Relaxed structures from a DFT study of these cases:
- an O vacancy with added N near the interface of orthorhombic HfO2(100) on amorphous SiO2
- an O vacancy near the interface of orthorhombic HfO2(100) on amorphous SiO2

They can include metastable forms and reference structures, such as a clean host or a free molecule. Learned potentials proposed many of the starting structures, and made any amorphous part.

A periodic cell (Hf50NO173Si37, charge +4, net moment 1 μB), relaxed in r2SCAN:
261
Lattice="11.2608 0 0 0.0512 11.2991 0 0 0 25.829" pbc="T T T"
O 11.145 10.226 0.03
O 6.703 1.046 0.126
O 2.83 6.002 0.15
O 4.912 7.648 0.181
O 9.261 1.855 0.28
O 0.298 6.718 0.314
O 7.217 8.817 0.256
O 4.835 4.09 0.449
O 2.437 10.9 0.383
Hf 2.43 1.813 0.9
Hf 9.071 4.063 0.907
Hf 1.064 4.905 0.88
Hf 3.525 9.253 1.014
Hf 11.242 8.548 1.133
Hf 4.606 5.868 1.203
Hf 6.804 10.661 1.224
Hf 5.896 2.742 1.333
Hf 10.431 0.583 1.413
Hf 8.189 7.348 1.362
O 4.236 1.543 1.785
O 10.861 3.644 1.837
O 8.759 10.661 1.756
O 6.537 6.139 1.859
O 1.834 8.39 1.884
O 7.694 3.278 2.413
O 2.037 3.369 2.42
O 5.335 10.039 2.403
O 0.953 1.06 2.475
O 9.898 7.865 2.521
O 8.863 5.547 2.557
O 4.159 7.869 2.606
O 6.5 0.977 2.722
O 3.3 5.545 2.662
O 11.008 10.153 2.675
O 0.747 6.057 2.95
O 7.491 8.576 2.998
O 9.784 1.57 3.141
O 5.327 3.869 3.085
O 3.021 10.636 3.065
Hf 2.42 7.264 3.545
Hf 4.606 0.477 3.566
Hf 0.285 2.798 3.57
Hf 7.033 5.047 3.585
Hf 9.241 9.62 3.659
Hf 5.63 8.531 3.905
Hf 7.943 1.763 3.988
Hf 3.437 4.007 3.957
Hf 10.273 6.241 3.952
Hf 1.262 10.805 3.96
O 3.469 1.9 4.48
O 10.309 4.168 4.525
O 5.811 6.456 4.466
O 1.252 8.703 4.499
O 8.094 11.008 4.554
O 9.552 8.035 5.019
O 5.056 10.284 5.022
O 0.509 1.259 5.089
O 7.307 3.511 5.063
O 2.747 5.765 5.093
O 1.67 3.505 5.19
O 8.429 5.771 5.171
O 3.929 8.017 5.211
O 6.164 1.25 5.299
O 10.668 10.306 5.288
O 4.665 4.196 5.723
O 0.142 6.451 5.741
O 6.928 8.756 5.683
O 9.131 1.952 5.834
O 2.42 10.995 5.768
Hf 2.3 1.759 6.227
Hf 9.095 4.032 6.213
Hf 4.581 6.28 6.179
Hf 0.096 8.548 6.208
Hf 6.854 10.804 6.228
Hf 8.105 7.362 6.503
Hf 3.645 9.592 6.542
Hf 10.353 0.564 6.618
Hf 5.877 2.831 6.581
Hf 1.383 5.075 6.575
O 6.406 6.18 7.103
O 1.926 8.425 7.101
O 4.143 1.68 7.156
O 10.894 3.888 7.2
O 8.647 10.749 7.248
O 3.172 5.595 7.646
O 9.867 7.918 7.612
O 5.406 10.15 7.637
O 0.851 1.1 7.743
O 7.657 3.387 7.734
O 2.014 3.338 7.838
O 8.774 5.622 7.777
O 4.289 7.895 7.814
O 6.546 1.092 7.942
O 11.053 10.131 7.875
O 7.521 8.466 8.328
O 5.309 3.89 8.392
O 0.788 6.184 8.366
O 3.069 10.677 8.387
O 9.759 1.631 8.633
Hf 4.724 0.581 8.825
Hf 6.946 5.187 8.838
Hf 2.52 7.379 8.782
Hf 9.245 9.612 8.836
Hf 0.197 2.851 8.88
Hf 10.166 6.32 9.085
Hf 3.482 4.019 9.153
Hf 5.697 8.587 9.195
Hf 1.264 10.795 9.216
Hf 7.835 1.977 9.305
O 5.65 6.506 9.686
O 1.304 8.735 9.674
O 3.518 1.912 9.809
O 10.322 4.293 9.85
O 2.752 5.77 10.167
O 9.599 8.041 10.157
O 5.137 10.368 10.24
O 8.366 11.209 10.256
O 1.685 3.468 10.439
O 7.207 3.721 10.41
O 8.38 5.925 10.355
O 10.756 10.258 10.437
O 0.541 1.263 10.471
O 6.109 1.393 10.517
O 3.89 8.097 10.538
O 7.038 8.955 10.862
O 4.538 4.205 11.045
O 11.263 6.475 11.047
O 2.495 10.948 11.137
O 8.945 2.261 11.219
Hf 9.998 0.616 11.343
Hf 2.427 1.684 11.448
Hf 4.455 6.302 11.427
Hf 0.133 8.482 11.352
Hf 8.991 4.304 11.508
Hf 1.305 5.106 11.52
Hf 6.602 10.893 11.483
Hf 8.206 7.554 11.767
Hf 5.906 3.024 12.088
O 6.373 6.38 12.127
Hf 3.433 9.414 12.194
O 1.772 8.375 12.319
O 10.922 3.894 12.379
O 4.017 1.512 12.705
O 2.685 5.984 12.726
O 9.753 8.623 12.688
O 8.851 5.89 12.974
O 5.131 10.476 12.996
O 6.471 1.185 13.066
O 9.715 11.14 13.097
O 1.231 0.746 13.204
O 2.02 3.446 13.208
O 7.506 3.893 13.157
O 4.569 7.673 13.174
O 7.223 8.374 13.405
Si 6.101 7.258 13.544
O 4.78 3.765 13.616
Si 5.042 0.661 13.713
Si 0.441 3.807 13.793
Si 9.921 9.738 13.913
Si 7.864 5.205 14.139
O 0.655 5.394 14.123
O 2.804 9.896 14.099
N 1.835 0.499 14.191
Si 3.37 3.716 14.346
Si 2.131 6.158 14.295
O 0.202 9.467 14.294
O 6.568 6.106 14.607
O 11.128 2.667 14.683
O 1.963 7.557 14.983
Si 1.653 9.153 14.973
O 3.06 5.124 15.092
O 8.927 9.637 15.154
O 4.868 0.878 15.302
O 2.974 2.543 15.376
O 8.762 4.984 15.448
O 0.071 0.377 15.984
Si 10.921 1.913 16.117
Si 4.166 1.984 16.338
O 9.492 7.385 16.316
O 9.349 1.955 16.401
O 5.053 3.335 16.542
O 1.556 9.618 16.514
Si 9.046 8.923 16.623
Si 9.379 5.825 16.729
O 10.784 5.097 17.071
Si 0.37 10.54 17.131
O 0.544 2.725 17.188
O 7.448 3.299 17.387
O 7.633 9.032 17.415
O 10.265 9.69 17.372
O 3.682 1.472 17.79
Si 8.637 2.333 17.807
Si 5.979 3.749 17.82
Si 11.081 3.861 18.105
O 8.553 5.711 18.082
O 6.016 5.309 18.255
O 0.727 0.036 18.468
O 8.104 0.995 18.507
O 9.733 3.154 18.685
Si 6.973 8.917 18.924
O 5.518 2.803 19.035
Si 7.314 5.899 19.087
O 5.353 8.99 19.134
Si 4.217 1.888 19.307
O 0.776 4.298 19.29
O 7.33 7.45 19.476
O 1.242 6.888 19.644
O 7.63 10.077 19.826
Si 8.362 0.179 19.881
O 0.466 9.345 20.003
Si 0.252 10.927 19.955
O 4.666 0.556 20.07
O 9.967 11.237 20.087
O 3.258 2.699 20.347
Si 1.187 5.428 20.343
O 7.498 5.05 20.442
O 2.99 8.757 20.396
Si 1.469 8.226 20.533
Si 4.595 8.768 20.572
O 2.654 5.151 20.927
O 0.965 0.438 21.101
O 7.901 1.1 21.098
O 5.095 4.363 21.18
O 5.082 7.409 21.311
Si 3.577 3.931 21.395
O 0.169 5.472 21.608
O 5.034 9.908 21.64
Si 4.668 0.18 21.655
Si 6.581 4.64 21.712
O 0.99 7.92 22.058
O 3.25 0.446 22.326
Si 7.203 1.708 22.383
O 7.187 3.31 22.371
Si 1.679 0.653 22.513
O 5.729 1.064 22.494
O 6.468 5.811 22.827
Si 0.397 6.58 22.769
Si 5.407 7.031 22.847
O 3.387 3.671 22.994
O 1.388 2.124 23.131
O 4.044 6.683 23.64
O 10.298 6.703 23.63
O 1.233 10.871 23.635
O 8.075 1.352 23.719
O 6.119 8.25 23.68
O 1.552 6.184 23.827
Si 2.53 2.829 24.072
Si 2.76 6.929 24.609
O 3.335 1.725 24.93
O 2.58 8.455 25.144
Si 7.901 1.875 25.208
Si 10.112 6.39 25.212
Si 5.852 8.682 25.184
Si 1.138 11.055 25.212
O 1.884 3.548 25.448
O 10.615 4.728 25.471
O 7.408 3.374 25.601
O 5.18 10.097 25.611
O 0.594 1.222 25.768
O 8.579 5.846 25.791
O 9.621 7.949 25.804

A periodic cell (Hf50NO173Si37, charge +3, net moment 2 μB), relaxed in r2SCAN:
261
Lattice="11.2608 0 0 0.0512 11.2991 0 0 0 25.829" pbc="T T T"
O 11.159 10.219 0.026
O 6.707 1.046 0.136
O 2.839 6.004 0.161
O 4.919 7.645 0.197
O 9.267 1.859 0.286
O 0.307 6.723 0.325
O 7.223 8.816 0.262
O 4.839 4.091 0.449
O 2.444 10.902 0.384
Hf 2.429 1.813 0.907
Hf 9.076 4.067 0.918
Hf 1.071 4.909 0.897
Hf 3.535 9.265 1.046
Hf 11.25 8.552 1.148
Hf 4.613 5.864 1.222
Hf 6.812 10.659 1.236
Hf 5.895 2.743 1.343
Hf 10.437 0.581 1.416
Hf 8.194 7.349 1.377
O 4.238 1.54 1.784
O 10.868 3.641 1.836
O 8.767 10.659 1.754
O 6.545 6.137 1.865
O 1.843 8.388 1.89
O 7.698 3.274 2.415
O 2.04 3.364 2.422
O 5.338 10.028 2.405
O 0.961 1.055 2.467
O 9.905 7.861 2.531
O 8.868 5.545 2.56
O 4.162 7.86 2.62
O 6.497 0.972 2.725
O 3.295 5.537 2.665
O 11.012 10.153 2.676
O 0.75 6.051 2.948
O 7.495 8.578 3.001
O 9.789 1.567 3.134
O 5.329 3.875 3.079
O 3.028 10.628 3.052
Hf 4.611 0.471 3.575
Hf 0.29 2.792 3.579
Hf 7.041 5.042 3.599
Hf 2.424 7.258 3.562
Hf 9.25 9.615 3.673
Hf 5.636 8.522 3.92
Hf 7.947 1.758 3.994
Hf 3.442 4.003 3.97
Hf 10.28 6.235 3.965
Hf 1.269 10.798 3.967
O 3.482 1.897 4.477
O 10.314 4.163 4.519
O 5.816 6.45 4.468
O 1.255 8.698 4.5
O 8.093 11.001 4.547
O 9.552 8.029 5.023
O 5.059 10.276 5.023
O 0.517 1.248 5.073
O 7.305 3.503 5.058
O 2.753 5.758 5.095
O 1.679 3.494 5.193
O 8.438 5.761 5.173
O 3.935 8.01 5.221
O 6.171 1.24 5.303
O 10.679 10.295 5.287
O 4.668 4.188 5.724
O 0.16 6.449 5.732
O 6.929 8.747 5.683
O 9.137 1.948 5.81
O 2.438 10.988 5.759
Hf 2.312 1.748 6.239
Hf 9.096 4.021 6.224
Hf 4.585 6.274 6.197
Hf 0.096 8.543 6.224
Hf 6.854 10.795 6.239
Hf 8.108 7.353 6.516
Hf 10.349 0.561 6.622
Hf 5.871 2.815 6.596
Hf 1.387 5.066 6.586
Hf 3.654 9.589 6.56
O 6.413 6.164 7.1
O 1.933 8.434 7.105
O 4.145 1.667 7.171
O 10.904 3.891 7.185
O 8.65 10.731 7.223
O 3.179 5.585 7.645
O 9.873 7.894 7.603
O 5.414 10.142 7.649
O 0.862 1.079 7.703
O 7.651 3.373 7.721
O 2.014 3.326 7.846
O 8.774 5.606 7.776
O 4.301 7.888 7.817
O 11.032 10.127 7.886
O 6.535 1.086 7.952
O 0.799 6.181 8.349
O 7.523 8.456 8.321
O 5.309 3.886 8.394
O 3.083 10.671 8.397
O 9.757 1.648 8.55
Hf 6.948 5.166 8.842
Hf 2.533 7.374 8.791
Hf 4.738 0.561 8.88
Hf 0.202 2.821 8.879
Hf 9.219 9.615 8.856
Hf 10.182 6.304 9.076
Hf 3.487 3.991 9.174
Hf 5.703 8.599 9.221
Hf 1.26 10.775 9.212
Hf 7.85 1.941 9.306
O 5.678 6.511 9.688
O 1.296 8.714 9.662
O 3.549 1.914 9.837
O 10.328 4.267 9.838
O 9.604 8.019 10.14
O 8.347 11.205 10.123
O 2.754 5.755 10.158
O 8.394 5.887 10.342
O 5.211 10.367 10.279
O 0.552 1.22 10.36
O 7.214 3.695 10.413
O 1.685 3.44 10.459
O 3.898 8.1 10.522
O 10.751 10.228 10.47
O 6.149 1.375 10.57
O 7.089 8.943 10.861
O 4.548 4.215 11.041
O 11.284 6.453 11.014
O 2.499 10.939 11.105
O 8.972 2.215 11.189
Hf 10.009 0.568 11.412
Hf 4.453 6.311 11.419
Hf 0.144 8.455 11.36
Hf 2.4 1.637 11.47
Hf 8.998 4.261 11.498
Hf 1.316 5.089 11.524
Hf 6.734 10.889 11.552
Hf 8.205 7.495 11.728
Hf 5.89 3.019 12.107
O 6.369 6.343 12.128
Hf 3.446 9.456 12.234
O 1.797 8.374 12.293
O 10.91 3.879 12.379
O 4.006 1.505 12.71
O 2.705 6.006 12.699
O 9.792 8.381 12.724
O 9.077 10.804 12.833
N 0.114 0.815 13.029
O 8.847 5.832 12.954
O 5.179 10.473 13.017
O 6.461 1.216 13.113
O 1.998 3.522 13.225
O 7.503 3.855 13.181
O 4.587 7.677 13.174
O 1.298 0.98 13.296
O 7.247 8.335 13.387
Si 6.112 7.235 13.537
O 4.742 3.794 13.619
Si 5.031 0.66 13.718
Si 0.421 3.872 13.796
Si 9.735 9.63 13.808
O 0.624 5.48 14.024
O 2.747 10.001 14.033
Si 7.872 5.182 14.137
O 0.086 9.641 14.132
Si 2.101 6.228 14.243
Si 3.331 3.768 14.353
O 6.576 6.085 14.607
O 11.093 2.875 14.824
Si 1.556 9.257 14.816
O 1.852 7.644 14.862
O 2.997 5.188 15.086
O 8.873 9.573 15.144
O 4.835 0.882 15.307
O 2.947 2.573 15.368
O 8.785 5.026 15.451
O 0.252 0.474 15.934
Si 10.991 1.961 16.163
Si 4.139 2.002 16.317
O 9.563 7.416 16.389
O 1.474 9.596 16.396
O 9.419 1.862 16.478
O 5.042 3.346 16.525
Si 9.063 8.947 16.634
Si 9.404 5.844 16.741
O 10.794 5.098 17.102
Si 0.399 10.594 17.062
O 0.567 2.732 17.298
O 7.459 3.285 17.323
O 10.242 9.827 17.318
O 7.654 9.035 17.441
O 3.674 1.499 17.782
Si 8.635 2.326 17.815
Si 5.995 3.744 17.783
O 8.559 5.721 18.083
Si 11.065 3.876 18.159
O 6.032 5.302 18.232
O 0.808 0.002 18.435
O 8.026 1.036 18.547
O 9.698 3.178 18.707
Si 6.989 8.921 18.942
O 5.536 2.813 19.013
Si 7.316 5.897 19.077
O 5.369 9.014 19.153
Si 4.228 1.907 19.289
O 0.738 4.319 19.356
O 7.317 7.444 19.486
O 1.257 6.906 19.671
O 7.671 10.068 19.847
Si 8.374 0.188 19.88
Si 0.278 10.938 19.912
O 9.946 0 19.977
O 0.446 9.352 20.016
O 4.676 0.575 20.058
O 3.269 2.716 20.334
O 7.5 5.046 20.431
Si 1.191 5.452 20.38
O 2.991 8.794 20.404
Si 1.471 8.253 20.549
Si 4.598 8.791 20.584
O 2.662 5.16 20.945
O 0.964 0.44 21.087
O 7.955 1.059 21.148
O 5.102 4.359 21.186
O 5.07 7.43 21.325
Si 3.582 3.933 21.399
Si 4.672 0.206 21.645
O 0.175 5.507 21.642
O 5.042 9.934 21.647
Si 6.591 4.641 21.707
O 1.001 7.954 22.078
O 3.25 0.471 22.307
Si 7.221 1.711 22.391
O 7.215 3.314 22.356
Si 1.677 0.662 22.502
O 5.733 1.094 22.479
O 6.479 5.819 22.814
Si 0.408 6.617 22.797
Si 5.412 7.035 22.855
O 3.388 3.664 22.995
O 1.382 2.131 23.123
O 1.244 10.879 23.629
O 8.074 1.358 23.736
O 4.057 6.673 23.654
O 10.306 6.733 23.65
O 6.121 8.251 23.691
O 1.565 6.208 23.84
Si 2.523 2.829 24.075
Si 2.778 6.938 24.63
O 3.325 1.719 24.926
Si 7.903 1.879 25.225
Si 10.119 6.398 25.229
O 2.602 8.465 25.153
Si 5.854 8.68 25.199
Si 1.149 11.054 25.21
O 1.885 3.552 25.45
O 10.622 4.737 25.478
O 7.411 3.379 25.608
O 5.186 10.098 25.62
O 0.597 1.22 25.762
O 8.585 5.85 25.796
O 9.626 7.954 25.822

A periodic cell (Hf50NO173Si37, charge +3, net moment 2 μB), relaxed in r2SCAN:
261
Lattice="11.2608 0 0 0.0512 11.2991 0 0 0 25.829" pbc="T T T"
O 11.153 10.218 0.023
O 6.702 1.044 0.136
O 2.835 6.003 0.159
O 4.914 7.643 0.194
O 9.26 1.858 0.287
O 0.301 6.723 0.326
O 7.217 8.815 0.261
O 4.831 4.088 0.449
O 2.438 10.901 0.382
Hf 2.422 1.811 0.907
Hf 9.071 4.066 0.918
Hf 1.065 4.909 0.898
Hf 3.528 9.264 1.044
Hf 11.243 8.552 1.147
Hf 4.607 5.863 1.221
Hf 6.806 10.658 1.236
Hf 5.888 2.741 1.343
Hf 10.431 0.579 1.415
Hf 8.187 7.347 1.377
O 4.231 1.537 1.784
O 10.862 3.639 1.836
O 8.761 10.657 1.753
O 6.54 6.133 1.863
O 1.837 8.386 1.888
O 7.692 3.271 2.415
O 2.033 3.36 2.422
O 5.332 10.025 2.406
O 0.955 1.052 2.468
O 9.899 7.859 2.531
O 8.862 5.542 2.558
O 4.156 7.856 2.616
O 6.49 0.97 2.725
O 3.287 5.533 2.662
O 11.005 10.151 2.675
O 0.744 6.048 2.946
O 7.489 8.575 3
O 9.782 1.563 3.135
O 5.322 3.871 3.08
O 3.02 10.624 3.052
Hf 4.604 0.467 3.575
Hf 0.283 2.788 3.579
Hf 7.035 5.037 3.598
Hf 2.419 7.254 3.56
Hf 9.244 9.612 3.673
Hf 5.629 8.518 3.919
Hf 7.941 1.754 3.994
Hf 3.434 3.999 3.968
Hf 10.274 6.232 3.963
Hf 1.262 10.795 3.967
O 3.474 1.892 4.477
O 10.307 4.159 4.52
O 5.809 6.446 4.465
O 1.246 8.694 4.496
O 8.085 10.997 4.547
O 9.545 8.024 5.021
O 5.05 10.273 5.025
O 0.509 1.244 5.075
O 7.298 3.498 5.058
O 2.745 5.753 5.091
O 1.672 3.488 5.191
O 8.432 5.755 5.17
O 3.926 8.007 5.216
O 6.164 1.235 5.303
O 10.671 10.291 5.287
O 4.66 4.182 5.723
O 0.152 6.444 5.731
O 6.921 8.743 5.681
O 9.13 1.942 5.813
O 2.428 10.982 5.759
Hf 2.305 1.743 6.24
Hf 9.089 4.015 6.223
Hf 4.576 6.27 6.195
Hf 0.09 8.537 6.222
Hf 6.846 10.79 6.238
Hf 8.099 7.346 6.512
Hf 10.342 0.555 6.625
Hf 5.861 2.81 6.594
Hf 1.38 5.059 6.585
Hf 3.647 9.584 6.559
O 6.406 6.156 7.094
O 1.927 8.427 7.1
O 4.138 1.658 7.169
O 10.895 3.883 7.188
O 8.641 10.725 7.221
O 3.171 5.579 7.64
O 9.865 7.888 7.599
O 0.855 1.073 7.71
O 7.643 3.368 7.719
O 5.409 10.136 7.653
O 2.005 3.321 7.844
O 8.768 5.6 7.772
O 4.296 7.881 7.812
O 11.022 10.12 7.888
O 6.521 1.082 7.956
O 0.793 6.174 8.345
O 7.515 8.447 8.316
O 5.303 3.882 8.393
O 3.076 10.66 8.396
O 9.746 1.641 8.56
Hf 6.94 5.164 8.838
Hf 2.527 7.367 8.787
Hf 9.209 9.599 8.848
Hf 4.727 0.552 8.889
Hf 0.196 2.813 8.883
Hf 10.178 6.295 9.073
Hf 3.481 3.979 9.173
Hf 5.694 8.599 9.221
Hf 1.253 10.767 9.215
Hf 7.832 1.943 9.302
O 5.676 6.51 9.684
O 1.286 8.704 9.657
O 3.537 1.911 9.821
O 10.322 4.259 9.84
O 9.601 8.009 10.134
O 8.342 11.204 10.113
O 2.75 5.746 10.151
O 8.389 5.879 10.337
O 5.2 10.361 10.297
O 0.522 1.212 10.377
O 7.203 3.696 10.414
O 1.677 3.43 10.459
O 3.892 8.095 10.51
O 10.751 10.212 10.476
O 6.149 1.367 10.584
O 7.088 8.943 10.85
O 4.541 4.209 11.041
O 11.282 6.443 11.01
O 2.496 10.935 11.085
O 8.952 2.215 11.188
Hf 9.967 0.556 11.369
Hf 4.447 6.308 11.412
Hf 0.142 8.442 11.365
Hf 2.391 1.629 11.48
Hf 8.995 4.259 11.499
Hf 1.316 5.082 11.523
Hf 6.739 10.88 11.576
Hf 8.194 7.487 11.714
Hf 5.891 3.021 12.11
O 6.361 6.337 12.126
Hf 3.453 9.466 12.213
O 1.807 8.378 12.277
O 10.905 3.881 12.388
O 3.969 1.485 12.733
O 2.706 6.015 12.686
O 9.78 8.357 12.716
O 8.995 10.761 12.771
O 8.839 5.831 12.948
O 5.179 10.47 13.031
O 11.071 0.863 13.132
N 1.035 1.053 13.141
O 6.437 1.225 13.127
O 2 3.551 13.234
O 7.5 3.854 13.185
O 4.583 7.683 13.166
O 7.24 8.335 13.376
Si 6.106 7.235 13.532
O 4.738 3.791 13.62
Si 5.012 0.658 13.731
Si 0.422 3.896 13.803
Si 9.698 9.626 13.774
O 0.623 5.508 14.011
O 2.713 10.053 13.99
Si 7.869 5.185 14.136
O 0.06 9.66 14.069
Si 2.103 6.251 14.228
Si 3.329 3.788 14.358
O 6.571 6.089 14.604
O 1.853 7.676 14.826
Si 1.53 9.286 14.768
O 11.105 2.931 14.864
O 3 5.217 15.08
O 8.865 9.586 15.128
O 4.814 0.884 15.32
O 2.936 2.595 15.374
O 8.786 5.039 15.448
O 0.261 0.503 15.93
Si 10.993 1.986 16.176
Si 4.125 2.015 16.321
O 9.563 7.432 16.379
O 1.447 9.608 16.351
O 9.42 1.877 16.487
O 5.033 3.357 16.523
Si 9.057 8.963 16.621
Si 9.403 5.861 16.736
Si 0.395 10.61 17.044
O 10.79 5.113 17.11
O 0.561 2.739 17.329
O 7.451 3.302 17.318
O 10.232 9.853 17.301
O 7.648 9.046 17.43
O 3.659 1.516 17.787
Si 8.627 2.346 17.818
Si 5.986 3.757 17.78
O 8.547 5.742 18.072
Si 11.055 3.894 18.171
O 6.021 5.316 18.227
O 0.874 11.287 18.425
O 8.011 1.06 18.551
O 9.682 3.203 18.715
Si 6.986 8.936 18.934
O 5.527 2.828 19.012
Si 7.307 5.912 19.07
O 5.367 9.032 19.151
Si 4.22 1.921 19.291
O 0.733 4.337 19.364
O 7.309 7.459 19.481
O 1.265 6.922 19.678
O 7.679 10.079 19.834
O 9.951 0.026 19.948
Si 8.376 0.202 19.873
Si 0.28 10.946 19.902
O 0.433 9.36 20.027
O 4.669 0.587 20.055
O 3.263 2.727 20.339
O 7.493 5.059 20.421
Si 1.191 5.469 20.386
O 2.987 8.82 20.409
Si 1.47 8.27 20.557
Si 4.596 8.809 20.583
O 2.659 5.17 20.956
O 0.965 0.448 21.079
O 7.963 1.057 21.154
O 5.1 4.364 21.191
O 5.062 7.443 21.322
Si 3.579 3.941 21.406
Si 4.671 0.219 21.642
O 0.169 5.524 21.642
O 5.05 9.949 21.644
Si 6.591 4.65 21.701
O 1.005 7.965 22.087
O 3.248 0.474 22.307
O 7.224 3.324 22.345
Si 7.223 1.721 22.386
Si 1.674 0.667 22.498
O 5.73 1.115 22.47
O 6.479 5.83 22.806
Si 0.405 6.629 22.8
Si 5.407 7.042 22.85
O 3.386 3.669 23.002
O 1.379 2.136 23.12
O 4.054 6.674 23.65
O 1.238 10.884 23.625
O 8.068 1.366 23.735
O 10.303 6.741 23.653
O 6.114 8.258 23.689
O 1.561 6.21 23.841
Si 2.519 2.831 24.077
Si 2.776 6.939 24.628
O 3.319 1.718 24.926
Si 7.897 1.88 25.226
Si 10.114 6.398 25.23
O 2.599 8.465 25.151
Si 5.848 8.681 25.198
Si 1.143 11.055 25.207
O 1.879 3.551 25.452
O 10.617 4.737 25.478
O 7.404 3.379 25.61
O 5.18 10.098 25.622
O 0.59 1.22 25.761
O 8.579 5.849 25.795
O 9.62 7.954 25.824
